First-principles data

According to r²SCAN on HSE06 geometries, Al on Hf's site next to W on Hf's site in monoclinic HfO2 [P21/c] (charge 0, spin 1/2, about C1 symmetry, nucleus: Hf with 7 O at 2.03 to 2.31 Å, 3.49 Å from the atom with the most spin) (remark: hardly checked against measurements for such a metal; the isotropic part lacks core polarization) has an isotropic ¹⁷⁷Hf hyperfine coupling a of 6.30 MHz and an axial ¹⁷⁷Hf hyperfine coupling b (A∥ = a + 2b) of -0.20 MHz.